DFT results

sodium yttrium chloride (Na₃YCl₆) in R3̄
functional: hybrid DFT (HSE06)
computed energy gap: 6.90 eV

BaRhTeO₆ in P312
functional: MACE-MPA-0 (machine-learned potential)
B_0: 86 GPa

Mg₆GeO₈ in Fm3̄m, (001) plane strained biaxially by -0.8%
functional: hybrid DFT (HSE06)
computed energy gap: 6.30 eV

Nb₃W₂Mo₃ in Immm, (001) plane strained biaxially by +2%
functional: DFT (r2SCAN)
mean atomic volume: 16.8 Å³/atom

Sn₄Se₃SC₄N₄F₄ in Pm, (001) plane strained biaxially by +0.75%
functional: hybrid DFT (HSE06)
computed energy gap: 3.30 eV

Rh₃Pt₂Ni in C2/m
functional: DFT (r2SCAN)
magnetic moment per atom: 0.55 μB/atom

Ta₅Pd in C2/m
functional: DFT (PBEsol)
mean atomic volume: 17.2 Å³/atom

PbBi₂HfO₆ in R3
functional: DFT (PBEsol)
remark: without LO-TO splitting
top zone-centre optical mode: 607 cm-1